DFT results

| Formula | Space group | Case | Method | Remark | Result |
|---|---|---|---|---|---|
| monoclinic hafnia | P21/c | sulfur–tungsten defect pair (S_O–W_Hf), minimum-energy configuration at every charge state | HSE06 | the supercell may bias an open shell's anisotropy; not checked against measurements | dE_f/dε_∥ ((001) biaxial strain, tension positive, charge state +1, E_F = E_VBM) -94 meV/%; strain derivative of the defect formation energy under uniaxial tension along [100], charge state +1, Fermi level at the VBM 10 meV/% |
| the first transition state in the aqueous cleavage of the Ge-O bond of Ge(OH)3-OSiH3 (a cluster model of SiGe's oxide) by HF | - | 1 further explicit water, etchant at 1 mol/L, associative path; at this point: Ge-F forms and 2 H transfers | ωB97M-V/SMD//B3LYP-D4 | - | Wiberg index of the scissile Ge–O bond to the leaving group 0.66; charge of the central Ge in Knizia's intrinsic atomic orbital scheme 1.76 e; net atomic charge of the leaving O from IAO population analysis -1.00 e; forming-bond Ge–F Wiberg index 0.22 |